First-principles data

| formula | space group | system | theory | result |
|---|---|---|---|---|
| trigonal MoNbHf₂N₄ | No. 156 | under biaxial strain of +1.6% in the (0001) plane | DFT-PBE | density of states within about 0.2 eV of the Fermi level 0.535 states/eV per atom; energy relative to the unstrained cell 7.709 meV/atom; mean in-plane stress, positive in tension 6.420 GPa |
| PtRhCu2 | R3m | on the lattice of PtNiCu2 | DFT-PBEsol | mean distance to the nearest neighbour 2.483 Å; mean distance from the Rh site to its 12 nearest neighbours 2.620 Å |
| orthorhombic SnSi₂ | No. 44 | - | DFT-r2SCAN | volume 24.6 Å³/atom |
| Sc3In2Ga3 | P-6m2 | -1% uniaxial strain along [0001] | DFT (LDA) | volume 19.7 Å³/atom |